Computed values

DD-PBE0 on HSE06 geometries run on α-Al₂O₃ in R3̄c, rhombohedral, Y_Al-Y_Al complex, charge -1, spin 1/2, about C1 symmetry, nucleus: O with 4 Al at 1.91 to 2.06 Å, 3.05 Å from the atom with the most spin finished: ¹⁷O hyperfine coupling (Axx + Ayy + Azz)/3 = -21.3 MHz, anisotropic ¹⁷O hyperfine coupling constant b (A∥ = a + 2b) = -0.84 MHz, e²qQ/h for ¹⁷O = 1.51 MHz, Voronoi atomic spin population ρ = 0.020 electrons
r²SCAN on HSE06 geometries run on HfO2 in Pca21, Ti on Hf's site, charge -1, spin 1/2, about C1 symmetry, nucleus: O with 3 Hf at 2.09 to 2.20 Å and 1 Ti at 2.18 Å, 2.18 Å from the atom with the most spin (remark: the electron may be partly the host's own; in a test radical the isotropic part was over 25% off the all-electron value) finished: ¹⁷O hyperfine coupling (Axx + Ayy + Azz)/3 = -0.13 MHz, anisotropic ¹⁷O hyperfine coupling constant b (A∥ = a + 2b) = -2.26 MHz
PBEsol on HSE06 geometries run on monoclinic ZrO₂, Hᵢ-Cl_O complex, charge +1, spin 1/2, on the O site with 3 Zr at a mean 2.09 Å, about C1 symmetry, nucleus: O with 4 Zr at 2.15 to 2.25 Å, 2.17 Å from the atom with the most spin (remark: this charge is never the stable one) finished: ¹⁷O hyperfine coupling (Axx + Ayy + Azz)/3 = 1.34 MHz, anisotropic ¹⁷O hyperfine coupling constant b (A∥ = a + 2b) = -2.62 MHz, e²qQ/h for ¹⁷O = -1.04 MHz, Voronoi atomic spin population ρ = 0.034 electrons